Computed values

LAK on r2SCAN geometries gives a Zn atom (bonded to 4 O; 3.94 Å from the defect) at an O vacancy holding two H (charge +2; as one H on metal and a hydroxyl; the missing O was bonded to 4 Zn; nearest metals Zn at 1.9 Å, Zn at 2.0 Å, Zn at 2.2 Å, Zn at 2.4 Å and Zn at 2.7 Å) in a-In-Zn-O (cation ratio In:Zn = 1:5) (remark: such values missed their lab check; a learned potential made the glass; the sign means little, as η is near 1) a zinc-67 quadrupolar coupling C_Q of 20.6 MHz.

DFT-r2SCAN gives a Zn atom (bonded to 5 O at 1.95 to 2.46 Å) in a-In-Zn-O (cation ratio In:Zn = 1:2) (sample 3, generated by quenching, no defect introduced) (remark: such values missed their lab check; a learned potential made the glass) a zinc-67 quadrupolar coupling C_Q of 29.1 MHz and a η (EFG) of 0.07.

HSE06 on r2SCAN geometries predicts that a Zn atom (bonded to 4 O; 3.14 Å from the defect) at an O vacancy (charge 0; the missing O was bonded to 4 Zn; nearest metals Zn at 1.6 Å, Zn at 1.7 Å, Zn at 1.7 Å, Zn at 2.0 Å and Zn at 3.1 Å) in a-Ga-Zn-O (cation ratio Ga:Zn = 1:5) (remark: such values missed their lab check; a learned potential made the glass) has a zinc-67 quadrupolar coupling C_Q of 23.1 MHz.